DFT results

Within rev-vdW-DF2, (CH₃)₂NNH₂* → CH₃N(CH₂)NH₂* + H* on EtCp-precovered Ru(0001) (1.9 EtCp/nm²) (surface cell area 1.59 nm²) is found to have a length of the breaking C-H bond in the transition state of 1.44 Å, a magnitude of the imaginary vibrational wavenumber at the saddle point, slab kept rigid of 960 cm-1, a net adsorbate charge at the transition state from Bader analysis of -0.02 e and a change in forward activation energy on including zero-point energy of -0.14 eV.

the reaction Mo(CH2CHCH2)Cp(CO)2* → Mo(CH2CHCH)Cp(CO)2* + H* on Mo(110) was studied in rev-vdW-DF2 (remark: it probably has a faster way to split), where its length of the breaking C-H bond in the transition state equals 1.57 Å, its magnitude of the imaginary vibrational wavenumber at the saddle point, slab kept rigid equals 942 cm-1, its net adsorbate charge at the transition state from Bader analysis equals -2.76 e and its change in forward activation energy on including zero-point energy equals -0.13 eV.